Computed values

[LAK] BiSbS₃, two-dimensional (2D) nanosheet, with the lattice vectors of BiSbSe₃ (remark: doubtful): ionization potential (IP) = 6.5 eV
[PBE] VWTaC3 (P3m1) (remark: doubtful: it includes the strain energy of another functional's geometry): ΔHf = -0.3 eV per atom
[PBE] MgCd₂ZnTe₄ (#8), uniaxial strain ε = -1% along [001]: volume = 34 Å^3/atom
[PBEsol] orthorhombic YCrO₃, +3.6% [100]/[001] shear strain (remark: not the ground state): maximum spin magnetic moment on a single atom = 2.309 μ_B, strain energy = 5.164 meV/atom, shear component of the stress tensor = 4.264 GPa; vs expt.: unstrained YCrO3 (orthorhombic perovskite, Pnma): ordered moment 3 μB (for Cr, neutron diffraction)